Calculated properties

Within DFT-r2SCAN, wurtzite InN (uniaxially strained by +3.6% along [11-20]) (remark: doubtful: the gap is so narrow that the bands may be crossed or inverted) is found to have a calculated direct band gap of 0.027 eV. Experimentally, unstrained InN (P63mc) has a band gap of 0.7 eV (300 K, direct).
Within DFT-PBEsol, Nb3Ru2Al [P4/mmm] is found to have an atomic volume of 16 Å³/atom.